## diffusion of the pair of substitutional C and a vacancy on Si sites along the (103)[010] symmetric tilt grain boundary in C11b WSi2
RPBE results
remark: not checked against measurements
segregation energy relative to the same defect in bulk WSi$_{2}$ (negative = favourable): -2.32 eV